WC run on WPO5 [C2/c, no. 15] finished: average DOS within approximately ±0.4 eV of the Fermi level = 0.404 states/eV per atom
r2SCAN+SOC run on RuIr3Si2 [Pmc2_1, no. 26], nickel replacing silicon (Ni_Si) (10-fold site), 12.5% Ni doping finished: average DOS within approximately ±0.4 eV of the Fermi level = 0.626 states/eV per atom
r2SCAN+rVV10 run on W2TiMoSe8 [Pmm2, no. 25] finished: average DOS within approximately ±0.4 eV of the Fermi level = 0.296 states/eV per atom
r2SCAN+D3(BJ)-ATM+SOC run on MgYSc2Zn4 [R-3m, no. 166], lanthanum replacing yttrium (La_Y), 14.3% La doping finished: average DOS within approximately ±0.4 eV of the Fermi level = 0.594 states/eV per atom
LDA run on ZrMoZn4 [F-43m, no. 216], manganese replacing molybdenum (Mn_Mo), 1-in-4 replacement finished: average DOS within approximately ±0.4 eV of the Fermi level = 0.620 states/eV per atom, near-EF spin polarization = -14.58 %, largest local magnetic moment (spin contribution) = 3.241 Bohr magnetons
LDA run on ZnGa5O8 [I-4m2], neutral O vacancy (next to 4 Ga), 28-atom cell finished: average DOS within approximately ±0.4 eV of the Fermi level = 0.055 states/eV per atom
PBEsol run on YNi2Ga [P6_3/mmc, no. 194], neutral nickel-on-yttrium antisite (Ni_Y), supercell of 32 atoms finished: average DOS within approximately ±0.4 eV of the Fermi level = 0.667 states/eV per atom
r²SCAN run on Ra2SrPtO6 [Fm-3m], Cs substituting for Ra, 1 in 8 finished: average DOS within approximately ±0.4 eV of the Fermi level = 0.684 states/eV per atom
r²SCAN run on Zr2MoSi6 [C222, no. 21], neutral zirconium vacancy defect (Vac_Zr), supercell of 36 atoms finished: average DOS within approximately ±0.4 eV of the Fermi level = 0.321 states/eV per atom
r2SCAN+D3(BJ)-ATM run on LaRuNAs [P4/nmm], neutral La interstitial, 32-atom cell finished: average DOS within approximately ±0.4 eV of the Fermi level = 0.277 states/eV per atom
LDA run on Hf3ZrPd2 [P4mm, no. 99], neutral zirconium-on-hafnium antisite (Zr_Hf) (next to 9 Hf and 5 Pd), supercell of 24 atoms finished: average DOS within approximately ±0.4 eV of the Fermi level = 0.694 states/eV per atom
LDA run on Ca3CrN3 [Cmcm, no. 63] finished: average DOS within approximately ±0.4 eV of the Fermi level = 0.438 states/eV per atom, near-EF spin polarization = 23.00 %, largest local magnetic moment (spin contribution) = 0.637 Bohr magnetons